Sr7AgZr8(BO3)16 (P-1) by r2SCAN0 => mean atomic volume 11.9 Å3/atom
pyrochlore scandium disilicate, point defect Sb(Si) by the study of a defect (r2SCAN, against HSE06's band edges, with one trapped carrier's self-interaction removed) => defect formation energy E_f (EF at midgap, most favorable chemical potentials) 0.84 eV
(1 0 1)-oriented VIn3Al8Sb12 surface (P1) by r2SCAN+rVV10 => surface energy 0.70 J/m²
Fe5Si2B (I4/mcm), (101) surface by DFT (r2SCAN) => vacuum work function 4.30 eV
Ti3SiC2 (P63/mmc), (10-10) surface by the study of adsorption in HSE06 (starting from r2SCAN's structures) => DFT-HSE06 adsorption energy of atomic chlorine -1.886 eV
LiSn3 (Pm-3m) by r2SCAN+rVV10 => mean atomic volume 24.2 Å3/atom
AuPS4 (P-1) by r2SCAN+rVV10 => net magnetization 0.00 μ_B/atom
(0 0 1)-oriented Ba7ScW8O32 surface (I-4) by DFT (r2SCAN) (remark: may be polar) => surface energy 0.41 J/m²